First-principles data

Ta (Im-3m, cubic), vacancy-mediated migration of Be, Ta-site substitutional–vacancy pair, vacancy also on the Ta site by PBEsol on r2SCAN geometries (remark: the same calculation in r2SCAN missed its lab check on differences between solutes) → activation energy for diffusion including vacancy formation, thermal equilibrium vacancies 3.71 eV, diffusion activation energy at constant vacancy concentration 0.44 eV
Ru<sub>2</sub>Al<sub>3</sub> (I4/mmm, tetragonal), vacancy-mediated migration of Ge, Ge_Ru + V_Ru start, lowest-energy pair with Ge on the Al site, rich limits from the elemental phases or spontaneous vacancy formation, competing phases ignored by RPBE on r2SCAN geometries (remark: the same calculation in r2SCAN missed its lab check; an upper bound; diffusion in real samples may be far faster) → activation energy of diffusion with equilibrium vacancies, Ru-rich 4.80 eV, activation energy of diffusion with equilibrium vacancies, Al-rich 3.12 eV
NbSi<sub>2</sub> (P6<sub>2</sub>22, hexagonal), vacancy-mediated migration of Be, at a Si lattice site with a paired Si vacancy, rich limits bounded by the pure elements or by spontaneously forming vacancies, no competing compounds included by optB86b-vdW on r2SCAN geometries (remark: the same calculation in r2SCAN missed its lab check; diffusion in real samples may be far faster) → activation energy of diffusion with equilibrium vacancies, Nb-rich 2.52 eV, activation energy of diffusion with equilibrium vacancies, Si-rich 3.32 eV
Pd<sub>2</sub>Si (P-62m, hexagonal), vacancy-mediated migration of Al, at a Pd lattice site with a paired Pd vacancy, rich limits bounded by the pure elements or by spontaneously forming vacancies, no competing compounds included by DFT-r2SCAN (remark: this method missed its lab check; diffusion in real samples may be far faster) → activation energy of diffusion with equilibrium vacancies, Pd-rich 2.52 eV, activation energy of diffusion with equilibrium vacancies, Si-rich 1.48 eV
RuSi (Pm-3m), Sc migration by the vacancy mechanism, on Si's site, paired with a vacancy of Si, rich limits set by the pure elements or spontaneous vacancies, ignoring other compounds by optB86b-vdW on r2SCAN geometries (remark: the same calculation in r2SCAN missed its lab check; diffusion in real samples may be far faster) → activation energy of diffusion with equilibrium vacancies, Ru-rich 3.19 eV, activation energy of diffusion with equilibrium vacancies, Si-rich 3.79 eV
Ni<sub>3</sub>Si (Pm-3m, cubic), vacancy-mediated migration of Ca, at a Ni lattice site with a paired Ni vacancy, rich limits bounded by the pure elements or by spontaneously forming vacancies, no competing compounds included by DFT-r2SCAN (remark: this method missed its lab check; diffusion in real samples may be far faster) → activation energy of diffusion with equilibrium vacancies, Ni-rich 2.25 eV, activation energy of diffusion with equilibrium vacancies, Si-rich 1.67 eV
Mo2C (Pbcn), Ta migration by the vacancy mechanism, on Mo's site, paired with a vacancy of Mo, axes a < c < b, rich limits set by the pure elements or spontaneous vacancies, ignoring other compounds by optB86b-vdW on r2SCAN geometries (remark: the same calculation in r2SCAN missed its lab check; diffusion in real samples may be far faster) → activation energy of diffusion with equilibrium vacancies, Mo-rich 5.36 eV, activation energy of diffusion with equilibrium vacancies, C-rich 5.08 eV
NbAl<sub>3</sub> (I4/mmm, tetragonal), vacancy-mediated migration of Mn, at an Al lattice site with a paired Al vacancy, rich limits bounded by the pure elements or by spontaneously forming vacancies, no competing compounds included by PBEsol on r2SCAN geometries (remark: the same calculation in r2SCAN missed its lab check; diffusion in real samples may be far faster) → activation energy of diffusion with equilibrium vacancies, Nb-rich 3.03 eV, activation energy of diffusion with equilibrium vacancies, Al-rich 3.60 eV